Calculated properties

* gaseous BCl3(NHMe2), name: trichloro(dimethylamine)boron: ωB97M-V//ωB97X-D3(BJ) (remark: not checked against measurements; the ion is at best metastable) vertical detachment energy (VDE) of the anion as a loosely bound fragment complex 1.83 eV
* gaseous NiCl, name: nickel monochloride: r2SCAN-D4//ωB97X-D3(BJ) (remark: not checked against measurements; the double hybrid and the other functionals disagree; a ground state's spin is unsure; an electronic state is unsure; not a one-electron transition, so may not be a spectrum's first strong band) anion vertical electron detachment energy (VEDE) 1.82 eV
* gaseous ZrF4(NMe3), name: tetrafluoro(trimethylamine)zirconium: ωB97M-V//ωB97X-D3(BJ) (remark: not checked against measurements; the ion is at best metastable) anion vertical electron detachment energy (VEDE) 0.83 eV
* gaseous SnMe3(CF3), name: trimethyl(trifluoromethyl)tin: B2GP-PLYP-D3(BJ)//ωB97X-D3(BJ) (remark: not checked against measurements; the ion is at best metastable) anion vertical electron detachment energy (VEDE) 1.56 eV
* gaseous BCl2(PH3), name: dichloro(phosphine)boron: B2GP-PLYP-D3(BJ)//ωB97X-D3(BJ) (remark: not checked against measurements; an electronic state is unsure) anion vertical electron detachment energy (VEDE) 3.23 eV
* gaseous WI, name: tungsten monoiodide: r2SCAN-D4//ωB97X-D3(BJ) (remark: not checked against measurements; includes a large, rough spin-orbit shift; a ground state's spin is unsure; probably a little low, as the bonds to iodine come out too short) anion vertical electron detachment energy (VEDE) 1.44 eV
* gaseous Zr(OMe)3(SMe), name: (methanethiolato)trimethoxozirconium: ωB97M-V//ωB97X-D3(BJ) (remark: not checked against measurements; the ion is at best metastable) anion vertical electron detachment energy (VEDE) 1.16 eV
* gaseous ReH, name: rhenium monohydride: B2GP-PLYP-D3(BJ)//ωB97X-D3(BJ) (remark: not checked against measurements; includes a large, rough spin-orbit shift) anion vertical electron detachment energy (VEDE) 0.60 eV
* gaseous GaH3(SMe2), name: (dimethyl sulfide)trihydridogallium: ωB97M-V//ωB97X-D3(BJ) (remark: not checked against measurements; the ion is at best metastable) vertical detachment energy (VDE) of the anion as a loosely bound fragment complex 1.11 eV
* gaseous InMe3(SMe2), name: (dimethyl sulfide)trimethylindium: r2SCAN-D4//ωB97X-D3(BJ) (remark: not checked against measurements; the ion is at best metastable) vertical detachment energy (VDE) of the anion as a loosely bound fragment complex 1.20 eV
* gaseous tfac, name: the neutral radical of the trifluoroacetylacetonato ligand: B2GP-PLYP-D3(BJ)//ωB97X-D3(BJ) (remark: not checked against measurements; spin-contaminated) anion vertical electron detachment energy (VEDE) 3.87 eV
* gaseous TaHF2, name: difluorohydridotantalum: r2SCAN-D4//ωB97X-D3(BJ) (remark: not checked against measurements) anion vertical electron detachment energy (VEDE) 0.81 eV
* gaseous TaOI, name: iodooxotantalum: ωB97M-V//ωB97X-D3(BJ) (remark: not checked against measurements; probably a little low, as the bonds to iodine come out too short) anion vertical electron detachment energy (VEDE) 2.05 eV
* gaseous [AlMe2Cl]2, name: chlorodimethylaluminium dimer: ωB97M-V//ωB97X-D3(BJ) (remark: not checked against measurements; unsure, as CCSD(T) disagrees) vertical detachment energy of the isomerized anion 3.00 eV
* gaseous Re(O)H, name: hydridooxorhenium: ωB97M-V//ωB97X-D3(BJ) (remark: not checked against measurements) anion vertical electron detachment energy (VEDE) 1.74 eV
* gaseous CoCl3, name: cobalt trichloride: r2SCAN-D4//ωB97X-D3(BJ) (remark: not checked against measurements; not a one-electron transition, so may not be a spectrum's first strong band) anion vertical electron detachment energy (VEDE) 4.13 eV
* gaseous ScI, name: scandium monoiodide: ωB97M-V//ωB97X-D3(BJ) (remark: not checked against measurements; probably a little low, as the bonds to iodine come out too short) anion vertical electron detachment energy (VEDE) 1.36 eV
* gaseous RuF3(NH2), name: amidotrifluororuthenium: CCSD(T)//ωB97X-D3(BJ) (remark: not checked against measurements) anion vertical electron detachment energy (VEDE) 3.70 eV
* gaseous ZnEtI, name: ethyliodozinc: PBE0-D3(BJ)//ωB97X-D3(BJ) (remark: not checked against measurements; probably a little low, as the bonds to iodine come out too short) anion vertical electron detachment energy (VEDE) 1.40 eV
* gaseous IrCp(SMe2), name: (cyclopentadienyl)(dimethyl sulfide)iridium: PBE0-D3(BJ)//ωB97X-D3(BJ) (remark: not checked against measurements) anion vertical electron detachment energy (VEDE) 0.82 eV
* gaseous RhOBr2, name: dibromooxorhodium: B2GP-PLYP-D3(BJ)//ωB97X-D3(BJ) (remark: not checked against measurements; spin-contaminated) anion vertical electron detachment energy (VEDE) 4.46 eV
* gaseous OsCl4, name: osmium tetrachloride: CCSD(T)//ωB97X-D3(BJ) (remark: not checked against measurements) anion vertical electron detachment energy (VEDE) 4.38 eV
* gaseous CHI, name: iodomethylene: CCSD(T)//ωB97X-D3(BJ) (remark: not checked against measurements) anion vertical electron detachment energy (VEDE) 1.78 eV